Relaxed structures from a DFT study of interstitial F near the interface of amorphous Al2O3 on amorphous InGaZn4O7

They can include metastable forms and reference structures, such as a clean host or a free molecule. Learned potentials proposed many of the starting structures, and made any amorphous part.

A periodic cell (Al52FGa11In11O155Zn44, net moment 1 μB), relaxed in r2SCAN:
274
Lattice="11 0 0 0 11 0 0 0 25.5228" pbc="T T T"
O 2.17 0.305 0.005
Al 3.61 1.342 0.04
Zn 3.574 4.378 0.048
Zn 0.552 1.332 0.176
O 5.519 3.883 0.174
O 8.562 7.753 0.173
Zn 2.3 6.9 0.281
Al 10.678 4.59 0.361
Zn 5.082 8.63 0.372
Ga 6.641 0.496 0.512
Zn 10.524 7.903 0.452
O 7.006 9.728 0.577
In 7.553 5.823 0.66
O 3.193 8.805 0.772
Zn 8.617 2.305 1.417
O 2.993 5.595 1.445
O 6.001 7.203 1.436
O 3.955 1.86 1.703
O 10.428 1.559 1.826
O 6.874 1.357 2.124
O 7.764 3.979 2.067
O 0.842 7.605 2.118
In 7.747 8.455 2.115
O 10.851 4.481 2.152
In 5.708 3.191 2.27
Zn 4.458 6.517 2.389
Zn 1.354 5.722 2.578
O 8.671 6.599 2.576
Zn 2.356 8.867 2.596
Zn 10.705 10.894 2.767
Ga 3.052 0.945 3.045
O 9.54 9.361 2.961
O 1.672 10.661 3.039
Zn 0.332 2.778 3.164
O 4.87 4.872 3.326
In 8.947 4.816 3.639
Zn 10.476 7.679 3.553
O 3.79 7.908 3.629
O 6.954 9.589 3.655
O 2.159 2.416 3.811
O 4.394 10.981 3.842
Zn 6.307 0.621 3.856
O 5.504 2.508 4.376
Zn 5.276 8.939 4.435
O 1.958 5.465 4.451
Ga 8.654 10.019 4.603
O 10.206 3.363 4.714
In 3.427 3.837 4.66
O 10.294 0.168 4.781
Zn 5.745 5.745 4.835
O 0.931 8.38 4.888
O 9.956 6.306 5.044
Zn 2.614 7.304 5.093
Zn 1.062 10.334 5.102
O 7.569 5.012 5.279
O 7.68 0.442 5.361
O 6.352 7.379 5.579
Zn 4.279 0.495 5.72
In 0.388 4.821 5.751
O 8.922 8.646 5.806
Zn 9.448 1.567 5.917
Ga 8.134 6.861 5.912
O 4.653 4.646 6.092
O 2.422 0.193 6.191
In 6.462 3.229 6.168
O 5.1 9.754 6.198
In 10.753 7.959 6.624
O 1.839 3.551 6.652
O 3.286 7.729 6.856
Zn 6.66 10.806 6.915
O 5.391 1.453 7.03
Zn 1.518 1.623 7.013
O 8.215 2.469 7.14
Zn 5.354 8.168 7.258
O 0.596 6.158 7.425
Zn 2.769 9.58 7.452
O 10.713 1.454 7.605
O 0.778 9.426 7.606
O 8.756 6.892 7.732
Zn 4.696 5.111 7.968
O 6.275 4.044 8.2
Zn 2.349 6.786 8.241
O 6.74 9.604 8.435
Zn 9.739 2.867 8.543
Ga 1.997 3.804 8.514
O 5.618 6.751 8.52
Zn 4.248 1.174 8.578
Zn 0.051 10.833 8.689
Zn 7.028 2.355 8.783
Zn 7.323 5.621 8.849
O 2.557 2.077 8.89
Zn 10.278 5.716 8.94
O 3.835 10.292 8.93
O 3.134 5.1 9.107
In 8.365 8.51 9.143
O 8.815 4.477 9.335
O 0.417 3.993 9.405
O 9.506 10.142 9.7
O 5.716 1.4 9.91
O 2.419 7.683 9.888
O 8.594 2.047 10.059
Zn 5.709 10.246 10.094
O 10.464 7.129 10.249
O 1.145 10.953 10.332
O 7.542 7.071 10.401
Zn 5.528 7.272 10.379
In 2.854 9.585 10.715
Ga 8.587 0.382 10.82
In 2.175 1.695 10.999
Ga 8.454 3.677 11.106
Ga 1.095 7.266 11.076
Zn 3.49 5.116 11.192
O 4.803 8.844 11.231
O 6.627 3.917 11.311
Ga 5.438 2.485 11.366
Zn 0.44 4.396 11.369
O 7.175 10.415 11.372
O 3.734 3.194 11.467
Zn 10.813 9.967 11.544
Zn 9.002 6.929 11.701
O 3.552 0.314 11.772
O 9.64 4.93 11.841
O 4.959 6.147 11.928
O 1.739 5.76 12.036
O 1.227 8.802 12.061
O 9.796 0.441 12.191
O 0.754 2.667 12.162
O 9.426 8.7 12.53
Zn 6.494 5.306 12.74
O 8.454 2.616 12.843
Zn 4.78 7.861 12.975
Zn 7.759 9.63 13.033
O 5.659 1.663 13.117
Ga 10.202 2.016 13.148
Al 4.157 0.543 13.387
O 8.036 6.257 13.534
Zn 9.719 5.31 13.809
O 3.058 7.551 13.847
Zn 4.36 3.265 14.041
Al 2.078 6.082 13.971
Zn 10.735 8.525 13.957
Ga 7.146 2.434 14.116
O 6.356 8.348 14.093
O 3.207 1.679 14.22
Zn 1.593 2.689 14.16
O 2.791 4.451 14.218
O 6.256 4.109 14.331
O 0.313 6.608 14.256
O 4.247 10.005 14.305
O 0.21 1.249 14.425
O 10.497 3.686 14.353
O 7.23 10.661 14.627
O 1.207 9.634 14.751
Al 7.643 7.369 14.884
Al 2.837 8.958 14.887
Al 5.791 9.788 15.269
O 9.176 8.084 15.382
Al 0.374 10.988 15.558
O 7.811 1.922 15.77
Al 8.158 0.209 16.009
Al 6.027 4.829 16.046
O 4.481 5.714 16.035
O 1.996 6.043 16.018
O 9.737 10.461 16.045
O 4.601 3.234 16.099
Al 10.742 3.736 16.077
Al 3.061 4.417 16.13
Al 0.343 6.646 16.101
O 1.51 3.285 16.222
O 7.051 6.453 16.269
O 5.319 0.178 16.546
O 10.159 5.389 16.491
O 3.213 8.488 16.541
O 6.374 8.924 16.719
O 0.419 8.242 16.925
O 1.024 0.529 17.015
O 7.471 4.22 16.985
Al 9.73 8.87 16.951
Al 4.842 1.804 17.095
O 9.885 2.827 17.247
Al 3.462 6.508 17.356
Al 1.631 2.029 17.51
Al 7.978 2.592 17.538
Al 8.545 5.581 17.55
O 7.712 0.078 17.744
F 9.279 7.294 17.743
Al 6.352 7.513 17.85
Al 1.948 8.72 17.772
O 3.298 1.575 17.943
O 3.116 4.714 17.919
Al 6.079 10.293 17.986
O 6.156 2.388 18.188
O 4.906 6.668 18.449
O 2.353 7.223 18.571
O 9.553 9.559 18.648
O 7.384 6.404 18.773
O 1.099 2.963 18.909
O 2.218 10.051 18.858
O 8.773 1.968 19.123
Al 10.203 3.132 19.092
O 9.193 4.656 19.067
O 5.99 8.874 19.104
Al 8.952 0.196 19.235
O 5.079 0.172 19.323
Al 3.313 0.384 19.262
Al 2.526 4.195 19.476
Al 5.696 3.053 19.74
Al 5.216 5.933 20.044
Al 9.95 8.512 20.004
O 3.9 3.062 20.124
O 1.138 5.304 20.052
O 6.39 4.607 20.174
Al 8.122 5.556 20.2
O 0.683 8.407 20.155
O 10.684 0.305 20.29
Al 1.994 6.984 20.3
O 9.188 7.042 20.423
Al 1.155 10.149 20.425
O 3.581 5.568 20.617
Al 5.016 8.637 20.572
O 7.758 10.834 20.555
O 2.438 0.427 20.809
Al 6.096 0.329 20.859
O 10.527 3.074 20.942
O 3.28 8.337 20.962
O 5.872 2.038 21.177
O 5.824 7.159 21.2
Al 0.579 4.391 21.423
O 9.513 9.195 21.629
Al 10.731 1.474 21.674
O 5.276 9.984 21.663
Al 4.233 2.62 21.87
O 8.396 5.536 22.041
O 2.179 3.772 22.063
O 1.818 6.627 22.125
Al 9 7.315 22.163
Al 8.413 10.5 22.218
O 0.953 10.052 22.373
O 9.225 1.152 22.533
Al 3.283 5.341 22.493
Al 2.33 0.316 22.593
Al 2.946 8.073 22.733
O 3.935 1.146 22.817
O 4.693 4.074 22.837
O 6.832 0.311 23.013
O 1.048 1.622 22.955
O 10.8 4.804 22.985
O 7.616 7.931 23.012
Al 5.953 7.224 23.081
O 4.187 6.84 23.167
O 10.414 7.484 23.255
O 7.548 3.384 23.411
Al 8.966 4.573 23.358
Al 10.606 9.299 23.364
Al 5.058 10.562 23.393
O 3.249 9.837 23.498
Al 7.883 1.66 23.556
Al 0.797 6.36 23.648
Al 1.626 3.281 23.783
O 8.963 9.947 23.888
Al 6.032 4.218 23.999
O 2.284 5.109 24.107
O 5.745 8.869 24.099
O 6.511 5.885 24.217
O 1.908 7.867 24.209
Al 7.699 8.889 24.548
O 2.99 2.736 24.783
Al 2.106 9.557 25.011
O 5.041 0.403 25.1
O 0.38 3.168 25.122
O 9.07 4.738 25.14
O 0.283 9.534 25.093
O 8.012 1.476 25.283
O 0.342 6.153 25.434

A periodic cell (Al52FGa11In11O155Zn44, charge +1), relaxed in r2SCAN:
274
Lattice="11 0 0 0 11 0 0 0 25.5228" pbc="T T T"
O 2.187 0.317 0.017
Al 3.63 1.346 0.072
Zn 3.571 4.378 0.066
Zn 0.56 1.315 0.231
O 5.523 3.877 0.186
O 8.575 7.75 0.191
Al 10.694 4.563 0.365
Zn 2.257 6.973 0.41
Zn 5.101 8.637 0.413
Ga 6.652 0.495 0.532
Zn 10.527 7.896 0.453
O 7.011 9.725 0.603
In 7.579 5.811 0.687
O 3.22 8.842 0.811
Zn 8.63 2.297 1.437
O 6.029 7.192 1.445
O 3.002 5.589 1.453
O 3.962 1.872 1.726
O 10.43 1.545 1.853
O 6.885 1.361 2.138
O 7.769 3.974 2.078
O 0.89 7.598 2.089
In 7.76 8.447 2.144
O 10.861 4.458 2.155
In 5.712 3.184 2.287
Zn 4.476 6.509 2.386
Zn 1.359 5.688 2.585
O 8.712 6.592 2.571
Zn 2.373 8.897 2.653
Zn 10.738 10.887 2.823
O 9.555 9.355 2.977
Ga 3.067 0.945 3.076
O 1.689 10.677 3.062
Zn 0.346 2.763 3.179
O 4.888 4.867 3.327
Zn 10.499 7.671 3.52
In 8.958 4.809 3.644
O 3.822 7.904 3.619
O 6.972 9.576 3.679
O 2.169 2.423 3.825
O 4.427 10.969 3.829
Zn 6.339 0.601 3.858
O 5.475 2.493 4.411
O 1.965 5.46 4.445
Zn 5.266 8.967 4.457
Ga 8.672 10.01 4.627
O 10.214 3.362 4.719
In 3.443 3.841 4.661
O 10.306 0.164 4.81
Zn 5.751 5.766 4.825
O 0.958 8.381 4.82
O 9.966 6.31 5.039
Zn 2.629 7.292 5.059
Zn 1.058 10.334 5.242
O 7.572 5.014 5.268
O 7.692 0.438 5.37
O 6.372 7.389 5.575
Zn 4.363 0.572 5.697
In 0.391 4.83 5.742
O 8.938 8.641 5.84
Zn 9.451 1.59 5.904
Ga 8.144 6.855 5.919
O 4.659 4.675 6.086
O 2.508 0.286 6.183
In 6.473 3.257 6.172
O 5.079 9.778 6.228
In 10.797 7.972 6.568
O 1.863 3.595 6.651
O 3.306 7.743 6.799
Zn 6.686 10.781 6.925
Zn 1.536 1.674 6.974
O 5.463 1.467 7.078
O 8.227 2.495 7.131
Zn 5.407 8.154 7.245
O 0.593 6.188 7.407
O 0.81 9.565 7.378
Zn 2.897 9.619 7.384
O 10.742 1.516 7.583
O 8.702 6.833 7.74
Zn 4.69 5.133 7.952
O 6.244 4.04 8.211
Zn 2.389 6.798 8.161
O 6.811 9.57 8.427
Zn 9.703 2.878 8.527
Ga 1.975 3.856 8.502
Zn 4.244 1.221 8.566
O 5.566 6.766 8.558
Zn 0.066 10.857 8.596
Zn 6.98 2.332 8.753
O 2.607 2.181 8.948
Zn 7.28 5.626 8.854
Zn 10.197 5.726 8.858
O 3.892 10.333 8.931
O 3.119 5.154 9.112
In 8.414 8.464 9.189
O 0.38 4.061 9.352
O 8.776 4.467 9.353
O 2.239 7.901 9.674
O 9.543 10.162 9.678
O 5.682 1.404 9.949
O 8.545 2.033 10.046
Zn 5.694 10.197 10.018
O 10.285 7.212 10.136
O 1.183 0.019 10.226
O 7.497 7.059 10.449
Zn 5.525 7.299 10.41
In 2.847 9.656 10.673
Ga 8.512 0.356 10.766
Ga 0.956 7.39 10.832
In 2.138 1.743 11
Ga 8.404 3.679 11.076
Zn 3.499 5.127 11.105
O 6.582 3.93 11.338
Zn 0.384 4.396 11.311
O 4.718 8.838 11.261
O 7.151 10.312 11.305
Ga 5.422 2.48 11.39
Zn 10.826 10.135 11.39
O 3.726 3.233 11.657
O 9.598 4.946 11.842
O 1.657 5.9 11.778
Zn 8.93 6.914 11.769
O 3.418 0.331 11.883
O 0.551 2.609 12.021
O 4.904 6.143 11.958
O 1.123 8.831 11.974
O 9.628 0.352 12.232
O 9.325 8.563 12.731
O 8.389 2.628 12.823
Zn 6.442 5.308 12.766
Zn 4.726 7.849 12.989
Zn 7.77 9.648 13.005
O 5.637 1.61 13.134
Ga 10.114 1.955 13.104
Al 4.133 0.511 13.452
Al 1.863 6.124 13.611
O 7.984 6.171 13.643
Zn 10.994 8.595 13.623
O 1.723 4.295 13.769
Zn 9.572 5.102 13.796
O 2.941 7.511 13.829
Zn 4.348 3.256 13.943
Ga 7.115 2.419 14.118
O 0.219 6.656 14.196
O 6.317 8.281 14.151
O 0.195 1.058 14.275
Zn 1.529 2.405 14.252
O 3.265 1.695 14.352
O 6.175 4.068 14.352
O 3.028 4.731 14.383
O 4.21 9.953 14.374
O 10.291 3.516 14.465
O 7.188 10.625 14.606
O 1.215 9.543 14.849
Al 7.595 7.291 14.972
Al 2.839 8.854 14.95
Al 5.796 9.713 15.28
Al 0.335 10.92 15.538
O 7.793 1.88 15.767
O 9.158 7.737 15.849
Al 8.101 0.17 15.984
Al 10.932 6.805 15.98
O 9.678 10.38 15.968
Al 10.746 3.738 16.122
Al 5.937 4.77 16.079
O 4.351 5.685 16.107
O 4.622 3.223 16.2
O 1.541 3.277 16.243
F 1.594 6.039 16.178
Al 3.121 4.316 16.28
O 6.843 6.37 16.255
O 5.336 0.115 16.585
O 10.073 5.368 16.553
O 3.169 8.319 16.593
O 6.495 8.903 16.729
O 0.911 0.567 16.98
O 7.407 4.126 17.012
Al 9.712 8.962 17.024
Al 4.858 1.743 17.138
O 0.311 8.189 17.099
O 9.885 2.82 17.289
Al 1.618 1.993 17.545
Al 3.594 6.498 17.528
Al 7.969 2.487 17.555
Al 8.563 5.331 17.572
O 7.753 0.066 17.747
Al 6.473 7.455 17.838
O 3.288 1.522 17.945
Al 1.909 8.615 17.853
O 3.053 4.746 17.991
Al 6.117 10.248 18.02
O 6.176 2.309 18.227
O 5.093 6.531 18.5
O 7.839 6.599 18.583
O 2.461 7.199 18.681
O 9.449 9.427 18.706
O 2.203 10.039 18.815
O 1.112 2.931 18.942
Al 10.212 3.06 19.139
O 9.208 4.572 19.115
O 5.983 8.81 19.093
O 8.776 1.917 19.153
Al 8.948 0.155 19.287
Al 3.336 0.323 19.26
O 5.099 0.127 19.35
Al 2.521 4.175 19.563
Al 5.774 3.08 19.744
O 3.97 3.095 20.119
O 6.494 4.674 20.081
O 1.14 5.295 20.101
O 0.734 8.408 20.145
Al 10.004 8.497 20.094
Al 8.221 5.609 20.187
Al 5.226 5.903 20.151
O 10.68 0.256 20.268
Al 2.025 6.96 20.378
Al 1.184 10.139 20.434
O 9.364 6.979 20.505
Al 5.048 8.628 20.6
O 7.754 10.789 20.579
O 3.587 5.563 20.668
O 2.457 0.4 20.797
Al 6.11 0.335 20.909
O 10.547 3.023 20.969
O 3.315 8.329 21.007
O 5.931 2.062 21.175
O 5.875 7.152 21.226
Al 0.567 4.367 21.458
Al 10.754 1.421 21.697
O 9.53 9.184 21.669
O 5.303 9.967 21.689
Al 4.284 2.621 21.869
O 2.193 3.757 22.05
O 8.381 5.538 22.054
O 1.84 6.637 22.173
Al 9.04 7.286 22.228
Al 8.408 10.471 22.255
O 0.954 10.064 22.367
O 9.239 1.117 22.538
Al 3.294 5.325 22.543
Al 2.363 0.305 22.595
O 3.977 1.131 22.774
O 4.728 4.078 22.83
Al 2.985 8.063 22.787
O 1.084 1.605 22.949
O 6.841 0.313 23.012
O 10.789 4.809 22.995
O 7.643 7.937 23.034
Al 5.986 7.214 23.124
O 4.221 6.818 23.187
O 10.449 7.491 23.308
O 7.558 3.368 23.418
Al 8.959 4.569 23.372
Al 10.627 9.309 23.402
Al 5.075 10.552 23.417
O 3.26 9.841 23.514
Al 7.907 1.65 23.572
Al 0.83 6.349 23.696
Al 1.658 3.247 23.793
O 8.974 9.945 23.921
Al 6.049 4.207 24.026
O 2.284 5.073 24.108
O 5.76 8.86 24.123
O 6.551 5.869 24.233
O 1.95 7.857 24.262
Al 7.713 8.886 24.585
O 3.046 2.724 24.762
Al 2.132 9.568 25.046
O 5.055 0.407 25.107
O 0.41 3.143 25.126
O 0.309 9.541 25.109
O 9.082 4.716 25.153
O 8.027 1.465 25.297
O 0.351 6.132 25.455

A periodic cell (Al52FGa11In11O155Zn44, charge -1), relaxed in r2SCAN:
274
Lattice="11 0 0 0 11 0 0 0 25.5228" pbc="T T T"
Zn 3.565 4.385 0.048
Al 3.612 1.338 0.058
Zn 0.548 1.317 0.216
O 5.513 3.875 0.174
O 8.563 7.749 0.172
Al 10.674 4.574 0.348
Zn 2.257 6.942 0.353
Zn 5.083 8.624 0.366
Ga 6.646 0.493 0.51
Zn 10.518 7.895 0.453
O 7.009 9.724 0.574
In 7.562 5.812 0.66
O 3.2 8.823 0.786
Zn 8.62 2.29 1.441
O 2.989 5.594 1.447
O 6.002 7.194 1.427
O 3.953 1.855 1.716
O 10.425 1.545 1.851
O 6.871 1.353 2.124
O 7.763 3.972 2.069
O 10.848 4.468 2.14
O 0.859 7.596 2.105
In 7.747 8.449 2.118
In 5.701 3.186 2.28
Zn 4.459 6.514 2.392
Zn 1.348 5.699 2.587
O 8.674 6.589 2.563
Zn 2.359 8.887 2.627
Zn 10.738 10.885 2.824
O 9.541 9.362 2.958
O 1.681 10.667 3.038
Ga 3.049 0.941 3.07
Zn 0.335 2.775 3.173
O 4.866 4.87 3.331
In 8.944 4.814 3.646
Zn 10.482 7.685 3.556
O 3.792 7.904 3.629
O 6.95 9.582 3.651
O 2.163 2.429 3.812
O 4.406 10.978 3.84
Zn 6.311 0.621 3.863
O 5.509 2.511 4.386
O 1.952 5.458 4.452
Zn 5.269 8.943 4.452
Ga 8.643 10.015 4.604
O 10.206 3.36 4.713
In 3.426 3.837 4.684
O 10.283 0.161 4.808
Zn 5.742 5.736 4.844
O 0.914 8.364 4.875
O 9.956 6.288 5.038
Zn 2.601 7.301 5.087
O 7.568 5.006 5.286
Zn 0.996 10.304 5.288
O 7.673 0.437 5.366
O 6.353 7.374 5.57
Zn 4.309 0.511 5.72
In 0.383 4.816 5.761
O 8.924 8.625 5.777
Zn 9.453 1.57 5.938
Ga 8.127 6.855 5.926
O 4.655 4.647 6.108
O 2.454 0.242 6.188
In 6.469 3.224 6.192
O 5.094 9.754 6.213
In 10.735 7.937 6.636
O 1.853 3.581 6.666
O 3.274 7.734 6.837
Zn 6.667 10.794 6.935
O 5.413 1.456 7.042
Zn 1.555 1.649 7.052
O 8.23 2.474 7.157
Zn 5.384 8.16 7.264
O 0.593 6.16 7.432
O 0.761 9.533 7.429
Zn 2.829 9.596 7.423
O 10.736 1.491 7.609
O 8.771 6.903 7.738
Zn 4.702 5.109 7.992
O 6.276 4.038 8.214
Zn 2.37 6.786 8.225
O 6.79 9.588 8.437
Ga 1.995 3.84 8.535
O 5.615 6.75 8.533
Zn 4.265 1.19 8.591
Zn 9.747 2.876 8.577
Zn 0.072 10.848 8.671
Zn 7.043 2.366 8.812
O 2.587 2.124 8.9
Zn 7.322 5.62 8.882
O 3.861 10.306 8.915
Zn 10.262 5.728 8.958
O 3.134 5.135 9.131
In 8.39 8.503 9.228
O 0.414 4.029 9.419
O 8.817 4.476 9.375
O 9.546 10.158 9.708
O 2.299 7.779 9.811
O 5.734 1.385 9.926
O 8.592 2.052 10.095
Zn 5.716 10.218 10.076
O 10.398 7.171 10.243
O 1.174 10.984 10.288
O 7.535 7.053 10.442
Zn 5.536 7.267 10.393
In 2.846 9.617 10.691
Ga 8.575 0.374 10.832
In 2.163 1.712 11.008
Ga 1.048 7.3 11.045
Ga 8.462 3.69 11.152
Zn 3.456 5.116 11.241
O 4.764 8.833 11.214
O 6.629 3.906 11.326
O 7.217 10.303 11.331
Ga 5.444 2.472 11.376
Zn 0.408 4.439 11.409
O 3.743 3.196 11.495
Zn 10.807 10.028 11.51
O 3.539 0.323 11.771
Zn 8.971 6.923 11.796
O 9.617 4.957 11.916
O 4.942 6.137 11.929
O 1.706 5.813 12.019
O 0.711 2.685 12.114
O 1.2 8.819 12.066
O 9.744 0.444 12.229
Zn 6.478 5.307 12.749
O 9.433 8.645 12.656
O 8.476 2.671 12.913
Zn 4.745 7.854 12.957
Zn 7.784 9.588 13.048
O 5.678 1.6 13.096
Ga 10.212 2.02 13.166
Al 4.14 0.545 13.386
O 7.972 6.262 13.584
O 3.038 7.572 13.842
Zn 0.006 8.503 13.762
Zn 4.316 3.287 13.976
Zn 9.657 5.293 13.952
Al 2.047 6.112 14.033
Ga 7.122 2.402 14.119
O 6.296 8.337 14.089
O 3.203 1.708 14.193
Zn 1.565 2.73 14.172
O 2.769 4.467 14.179
O 0.308 1.172 14.306
O 6.191 4.058 14.293
O 0.279 6.635 14.323
O 4.207 10.018 14.323
O 10.626 3.692 14.424
O 7.21 10.628 14.61
Al 7.52 7.333 14.945
Al 2.856 8.931 14.937
O 1.226 9.589 14.855
Al 5.758 9.777 15.239
Al 0.404 0.009 15.529
O 7.801 1.871 15.771
O 8.812 8.102 15.809
O 2.009 6.079 15.946
Al 8.137 0.16 15.983
Al 5.893 4.738 16.014
O 4.415 5.701 15.99
O 9.763 10.505 16
O 4.6 3.231 16.11
Al 3.028 4.425 16.111
O 9.681 5.523 16.112
O 1.567 3.239 16.206
Al 10.794 3.897 16.188
O 6.884 6.337 16.247
Al 0.286 6.502 16.237
O 5.327 0.187 16.527
O 3.168 8.446 16.592
O 6.163 8.87 16.7
Al 9.732 8.989 16.943
O 0.991 0.522 17.021
O 7.302 4.108 16.966
Al 4.851 1.794 17.096
O 0.279 8.104 17.077
O 9.862 2.883 17.203
Al 8.358 5.459 17.355
Al 3.494 6.502 17.353
Al 1.647 2.006 17.484
Al 7.982 2.557 17.513
F 0.429 5.137 17.481
O 7.711 10.937 17.715
Al 6.38 7.489 17.812
Al 1.888 8.639 17.816
O 3.304 1.544 17.938
O 3.137 4.711 17.906
Al 6.033 10.232 17.954
O 6.167 2.298 18.226
O 4.985 6.599 18.442
O 7.737 6.626 18.564
O 2.397 7.179 18.606
O 9.514 9.438 18.664
O 2.178 10.02 18.84
O 1.109 2.904 18.907
O 8.812 1.88 19.046
Al 10.2 3.112 19.04
O 9.112 4.58 18.964
O 6.026 8.838 19.111
Al 8.926 0.121 19.216
Al 3.291 0.334 19.23
O 5.046 0.1 19.309
Al 2.486 4.16 19.417
Al 5.713 3.096 19.712
O 6.434 4.688 20.036
Al 10.006 8.485 20.047
O 3.915 3.112 20.101
O 1.162 5.263 20.09
Al 8.19 5.61 20.077
Al 5.183 5.938 20.067
O 0.73 8.386 20.171
O 10.672 0.238 20.28
Al 2.041 6.937 20.327
O 9.346 6.968 20.441
Al 1.171 10.126 20.431
Al 5.048 8.645 20.574
O 7.747 10.828 20.554
O 3.576 5.594 20.655
Al 6.079 0.34 20.81
O 2.442 0.405 20.794
O 10.516 3.042 20.906
O 3.315 8.337 20.98
O 5.868 2.053 21.14
O 5.85 7.154 21.198
Al 0.587 4.332 21.428
Al 10.724 1.442 21.644
O 9.497 9.168 21.629
O 5.303 9.995 21.664
Al 4.213 2.633 21.843
O 8.377 5.52 21.993
O 2.202 3.732 22.075
O 1.835 6.632 22.147
Al 9.019 7.274 22.164
Al 8.4 10.488 22.217
O 0.955 10.039 22.375
O 9.227 1.135 22.522
Al 3.287 5.332 22.512
Al 2.337 0.309 22.584
Al 2.969 8.066 22.749
O 3.939 1.15 22.789
O 4.708 4.073 22.823
O 1.044 1.607 22.929
O 6.842 0.312 23.036
O 10.796 4.782 22.97
O 7.637 7.905 23.015
Al 5.971 7.206 23.082
O 4.206 6.826 23.18
Al 8.951 4.571 23.326
O 10.427 7.471 23.263
O 7.548 3.367 23.404
Al 10.61 9.287 23.371
Al 5.072 10.574 23.386
O 3.259 9.839 23.499
Al 7.901 1.65 23.566
Al 0.814 6.346 23.657
Al 1.633 3.251 23.788
O 8.966 9.937 23.884
Al 6.034 4.202 24.002
O 2.277 5.087 24.104
O 5.76 8.861 24.092
O 6.529 5.864 24.214
O 1.93 7.858 24.23
Al 7.701 8.88 24.546
O 3.004 2.728 24.785
Al 2.114 9.558 25.014
O 5.043 0.407 25.098
O 0.384 3.145 25.123
O 9.07 4.732 25.116
O 0.288 9.524 25.093
O 8.03 1.471 25.294
O 0.339 6.14 25.433
O 2.167 0.307 25.518
